Calculated properties

compound & space group & method & net spin moment [μB per atom] \\
\hline
CePa₂ & P6/mmm & DFT-PBE & 0.00 \\
Cs₃NbO₄ & P2₁/m & DFT-r2SCAN & 0.00 \\
Pd2Pt7Sb2Te6 & Cm & r²SCAN+rVV10 & 0.00 \\
NiAs-type TiSe & - & DFT-PBE & 0.00 \\